Computed values

Calculations on CaPtSc (space group No. 129) with r2SCAN meta-GGA yield a real part of the dielectric function at 633 nm of -6.1 and an imaginary permittivity ε″ at 633 nm of 15.
With r2SCAN meta-GGA, we obtain for AgGaSc4Zn2 (space group No. 166) a mean Bader effective charge Q_B of Sc of 1.47 e, a mean Bader effective charge Q_B of Ag of -1.65 e, a mean Bader effective charge Q_B of Zn of -1.25 e and a mean Bader effective charge Q_B of Ga of -1.72 e.
With r2SCAN+rVV10, we obtain for BiAuSe2 (space group R-3m) a volume per atom of 31.6 Å³ per atom.
As measured, B4Pr (P4/mbm) has a density of 5.74 g/cm³ (tetragonal). Calculations on B4Pr (space group No. 127) with r2SCAN meta-GGA yield a modulus of rigidity (G) of 160 GPa, an elastic modulus of 370 GPa, a transverse contraction ratio of 0.15, a ρ_calc of 5.57 g/cm³, a hydrostatic bulk modulus of 178 GPa and a universal anisotropy index (5G_V/G_R + K_V/K_R − 6) of 0.08.
Calculations on Ba2Ge4Pt3Rh (space group No. 115) with r2SCAN meta-GGA yield a mean Bader effective charge Q_B of Ba of 1.29 e, a mean Bader effective charge Q_B of Rh of -0.48 e, a mean Bader effective charge Q_B of Pt of -1.04 e and a mean Bader effective charge Q_B of Ge of 0.25 e.
With r2SCAN meta-GGA, we obtain for Au5Sr3 (space group No. 63) a 4d-projected local density of states at the Fermi level per eV per strontium atom of 0.38 and a 5d-projected local density of states at the Fermi level per eV per gold atom of 0.044.
With r2SCAN meta-GGA, we obtain for AuCa3Sr (space group No. 221) a ħω_p of 3.21 eV, a r.m.s. Fermi speed of 5.57 ×10⁵ m/s, a product of electrical resistivity ρ and carrier mean free path λ of 27.7 ×10⁻¹⁶ Ω m² and a spin polarisation of the current of 7 %.
Calculations on Ni7Ta3 (space group No. 2) with r2SCAN meta-GGA yield a ħω_p of 1.75 eV, a r.m.s. Fermi speed of 1.52 ×10⁵ m/s, a product of electrical resistivity ρ and carrier mean free path λ of 26.0 ×10⁻¹⁶ Ω m², a lowest plasma frequency ω_p of 1.56 eV, a Drude plasma energy (maximum over directions) of 1.96 eV and a ρ_0λ along the best axis of 20.8 ×10⁻¹⁶ Ω m².